Ag$_{2}$K$_{2}$SeTe (P4mm), biaxially strained by -1% in the (001) plane by PET-OMat-S (machine-learned potential) => energy relative to the unstrained cell 0.761 meV/atom, mean in-plane stress, positive in tension -0.422 GPa
GeSiO$_{4}$ (P$\bar{4}$2$_{1}$m), +1.5% uniaxial strain parallel to [001] by GGA-PBEsol => static dielectric constant 12